InAlPAs (space group P3m1) (P = 1 GPa) was studied in r2SCAN meta-GGA, where its volume change equals -1.340 %. Within r2SCAN meta-GGA, LuIn₂Ga₂N₅ (space group Imm2) (remark: without LO-TO splitting) is found to have an ω_max(Γ) of 654 cm-1. Within r2SCAN meta-GGA, SrMgCu₂Zn₂ (space group P3̄m1) is found to have a formation energy of -0.2 eV atom⁻¹. Within rev-vdW-DF2, TiNbV₄ (space group F4̄3m) is found to have a calculated E_gap of 0.0 eV. Ga₃AlAsP₃ (space group Pm) was studied in r2SCAN meta-GGA, where its mass per unit volume equals 4.008 g/cm³, its mean distance to the closest neighbouring atom equals 2.374 angstrom, its a-axis lattice constant equals 6.749 angstrom, its unit-cell edge length b equals 3.897 angstrom, its c equals 6.750 angstrom and its interaxial angle β in the conventional cell equals 109.5 °. Within SG4, GeSi₃ (space group R3̄) (under uniaxial strain of +1% in the [0001] direction) is found to have an atomic volume of 18 A^3/atom. NaBiTi₂O₆ (space group R3) was studied in DFT-LDA, where its atomic volume equals 11 A^3/atom. Sr₃Y₄O₉ (space group R3) was studied in BLYP, where its calculated E_gap equals 4.0 eV. Fr₆Se₂IBr (space group P6̄m2) ((0001) biaxial strain, ε = +2%) was studied in DFT (PBEsol) (remark: without LO-TO splitting), where its ω_max(Γ) equals 138 cm-1. TiGeO4 (space group Cmmm) (-1.5% uniaxial strain along [001]) was studied in DSH, where its calculated E_gap equals 3.8 eV. Sn₂PtS₃Se₃ (space group Cm) was studied in optB88-vdW, where its conduction-band effective mass equals 0.75 m0. Within HISS+SOC, LaZnAs (space group P3m1) is found to have a calculated E_gap of 0.0 eV. MgLaScIn (space group F4̄3m) was studied in PET-OMAD-S (machine-learned potential), where its incompressibility equals 50 GPa. Within evGW0@r2SCAN, AgInGa4TeS3Se4 (space group Cm) is found to have a calculated E_gap of 1.6 eV. YPtAs (space group P6₃mc) was studied in HSE06 hybrid DFT, where its lowest Γ-point phonon frequency excluding acoustic modes (imaginary reported as negative) equals 64.41 cm-1. AcHgO6I (space group P312) (+1.5% biaxial strain in the (0001) plane) was studied in DFT (PBEsol), where its strain energy Es equals 4.370 meV atom⁻¹ and its ⟨σ∥⟩ (tension positive) equals 2.998 GPa.